DFT results

| formula | symmetry | case | functional | density of states within about 0.4 eV of the Fermi level [states/eV per atom] |
|---|---|---|---|---|
| hafnium zirconium niobium nitride Hf2ZrNbN4 | P4/mmm | neutral N vacancy (next to 4 Hf and 2 Zr), supercell size: 32 atoms | PBEsol | 0.377 |